When melt-quenched amorphous Al0.51Ca0.27Ba0.22Ox is calculated with r2SCAN+rVV10 (remark: a learned potential made the glass), the density is 3.705 g cm⁻³, the elastic modulus is 76.6 GPa, the average coordination number of the cations is 5.16, the average nearest-neighbor bond length is 2.245 Å and the formation energy per atom is -3.23 eV/atom.